DFT results

first intermediate in the aqueous cleavage of the Ge-O bond of GeF3-OSi(OH)3 (a cluster model of a silicate of Ge) by HF2⁻, 3 further explicit waters, etchant at 1 mol/L, associative path; at this point: adduct by B3LYP-D4/C-PCM → d(Ge–O) for the bond to the leaving group 1.760 angstrom